Simulation summary

formula	symmetry	case	functional	calculated smallest direct gap [eV]
CaCl2-type calcium bromide	No. 58	under uniaxial strain of +1% in the [010] direction, other dimensions fixed	HSE06@PBE	5.933
tetragonal GeSi₅	No. 119	-	PBE0@PBE	1.749